First-principles data

With r²SCAN+rVV10, we obtain for the (010) surface of SrPd2Bi2 (P21/m) a specific surface energy of 0.8 J m⁻².
Calculations on Hf5Zr2N2 (C2/m) with DFT (r2SCAN) yield a shear modulus G of 60 GPa and an elastic modulus of 159 GPa.